DFT results

BaCdTiSe4 (space group P2_1/m) by PBEsol → average volume per atom 27.5 Å3/atom
C2HgN2Se2 (space group Cmce) by vdW-DF-cx → formation enthalpy 0.66 eV per atom
CrB-type YGe (space group Cmcm) by PET-MAD-S 1.6 (machine-learned potential) → incompressibility 71 GPa
BaSbAsO6 (space group P-31m) by mBJ → calculated band-gap energy 4.47 eV
LuPo (space group P6_3/mmc) by r2SCAN (remark: doubtful) → average electron speed at the Fermi level 4.327 10⁵ m/s
EuMg5Ga2 (space group Immm) by SevenNet-0 (machine-learned potential) (remark: without LO-TO splitting) → highest optical phonon frequency at Γ 223 cm-1
NbV2CrN4 (space group Cmmm) by PET-OMat-S (machine-learned potential) → average volume per atom 9.4 Å3/atom
Y3HfO (space group Pm-3m) by LDA → formation enthalpy -1.27 eV per atom
Mg2SnSiN4 (space group Aem2) by PBEsol+D3(BJ) (remark: doubtful: it includes the strain energy of another functional's geometry) → formation enthalpy -1.00 eV per atom
Fe5Pt4Ni (space group Pmmm), (001) biaxial strain, ε = +3.6% by r2SCAN → magnetic moment per atom 1.82 μB per atom
AuCuSO (space group R3m) by PBEsol → lowest optical phonon frequency at Γ (imaginary shown as negative) 95.21 cm-1
ZrMn2 Laves phase, NSP calculation by rev-vdW-DF2 → average volume per atom 14.0 Å3/atom
La4PdPtN4 (space group Cmmm) by r2SCAN → a-axis length 5.276 angstrom, cell parameter along the b axis 12.82 angstrom, c-axis lattice parameter 5.277 angstrom, density 8.496 g cm⁻³, average distance from each atom to its closest neighbor 2.217 angstrom
S (space group C2/c), under 6 GPa pressure by LC-ωPBE → calculated band-gap energy 6.75 eV [measured: S (native sulfur, Fddd) at ambient pressure: band gap 2.6 eV (approximate)]
Ac2HfN2Te2 (space group I4/mmm) by mBEEF → formation enthalpy -1.69 eV per atom
RbKNaAs (space group P6_3mc) by HSE06 → calculated min. direct gap 0.658 eV, harmonic mean of the directional hole effective masses 0.839 m₀